With r2SCAN, we obtain for orthorhombic HfTi5In6 (space group Immm) an E_f of -0.26 eV per atom.
With MACE-MPA-0 (machine-learned potential), we obtain for hexagonal Co3Pd2 (space group P6_3/mmc) an E_f of 0.09 eV per atom.
Calculations on La6Sn3N2 (space group I4/mmm) with HSE06 (remark: doubtful: it includes the strain energy of another functional's geometry) yield an E_f of -1.13 eV per atom.
With revTPSS, we obtain for monoclinic Mg2AlGaS5 (space group C2/m) (remark: doubtful: it includes the strain energy of another functional's geometry) an E_f of -1.18 eV per atom.
With HSE06, we obtain for tetragonal Au4GaSnSb2 (space group I4/mmm) (remark: doubtful: it includes the strain energy of another functional's geometry) an E_f of -0.02 eV per atom.
Calculations on tetragonal Fe8Ir (space group I4/mmm) with PET-OMat-S (machine-learned potential) yield an E_f of -0.02 eV per atom.
Calculations on monoclinic TaSn2S3TeSe2 (space group Cm) with rev-vdW-DF2 yield an E_f of -0.52 eV per atom.
Calculations on a freestanding sheet of monoclinic MgSn3O4 (space group C2/m) (number of layers: 1) with rVV10 yield an E_f of -1.58 eV per atom.
With PET-MAD-S 1.6 (machine-learned potential), we obtain for a sheet of HfTaS2Se2 (space group Cm) (1 layer) (remark: doubtful: it includes the strain energy of another functional's geometry) an E_f of -1.34 eV per atom.
With HSE06, we obtain for tetragonal Ba2Sr2Se3Te (space group I4/mmm) an E_f of -2.15 eV per atom.
Calculations on tetragonal K2TaNbO6 (space group I4mm) with LDA yield an E_f of -3.16 eV per atom.
With PBEsol, we obtain for rhombohedral Ba4Au3 (space group R-3m) an E_f of -0.58 eV per atom.
With rVV10, we obtain for a freestanding sheet of monoclinic SnSb3Te6 (space group Cm) (number of layers: 1) an E_f of -0.04 eV per atom.
Calculations on Nb2VRu6Zn3 (space group Immm) with r2SCAN yield an E_f of -0.31 eV per atom.
Calculations on monoclinic RuTlOCl4 (space group C2/m) with rVV10 yield an E_f of -0.96 eV per atom.
Calculations on KAg3ZrSe3S (space group R3m) with MS-PBEl yield an E_f of -0.77 eV per atom.